## MoCoNi2 [I4/mmm]
GGA-PBEsol results
energy of formation: -0.07 eV per atom

## ordered Li4Sn0.5Ge0.5O4 [Amm2, No. 38]
GGA-PBEsol results
density: 3.442 g/cm³
mean distance to the nearest neighbour: 1.886 Å
lattice constant a: 6.199 Å
lattice constant b: 7.971 Å
lattice constant c: 7.320 Å
mean distance from Ge to its 4 nearest neighbours: 1.782 Å

## Mg6IrZn [I4/mmm, No. 139], Cd replacing Zn, on 1 of 9 sublattice sites
r²SCAN results
substitution energy: 0.15 eV

## MoGaO3 [C2/c], (001) surface, 7.8 Å film
LDA results
remark: not the ground state
net moment: 0.27 μB per atom

## Mg3Y3PtPd2 [P-62m]
r²SCAN+SOC results
remark: doubtful: it includes the strain energy of another functional's geometry
energy of formation: -0.80 eV per atom

## TiSnPtSe6 [P312, No. 149], nanosheet, 2 layers thick
HISS+SOC results
ionization potential: 6.20 eV

## Hf4RhCu [P4/mmm, No. 123], Au replacing Cu, on 1 of 4 sublattice sites
rev-vdW-DF2 results
density of states within about 0.4 eV of the Fermi level: 0.675 states/eV per atom

## Co4Ga3Sn [R-3m, No. 166]
r²SCAN results
lattice constant a: 4.119 Å
lattice constant c: 20.46 Å

## ZrTaSe4 [P-3m1, No. 164], S replacing Se (next to 3 Ta), on 1 of 16 sublattice sites
optB88-vdW results
remark: doubtful: it includes the strain energy of another functional's geometry
substitution energy: -0.59 eV

## Ti2NbSi6 [C222], neutral H interstitial, 36-atom cell
MS-PBEl results
density of states within about 0.4 eV of the Fermi level: 0.286 states/eV per atom

## PbHfO3 [C2/m, No. 12], (1 1 0)-oriented surface, 7.5 Å thick
rev-vdW-DF2 results
ionization potential: 5.29 eV

## LaAg3Zn2 [P63/mmc, No. 194]
optPBE-vdW results
density of states within about 0.4 eV of the Fermi level: 0.490 states/eV per atom

## RuCo2GeSi2 [P4mm], (110) surface, 6.1 Å film
GGA-PBEsol results
net moment: 0.00 μB per atom

## Cu2CdSiS4 [I-42m, No. 121], (1 0 0)-oriented surface, 10.8 Å thick
HISS results
ionization potential: 7.14 eV

## Pb3S2Se [Immm, No. 71], (1 0 0)-oriented surface, 8.4 Å thick
HSE results
computed smallest direct gap: 2.005 eV

## ScZr2P [Cmcm, No. 63], Sb replacing P, on 1 of 6 sublattice sites
r²SCAN results
density of states within about 0.4 eV of the Fermi level: 0.821 states/eV per atom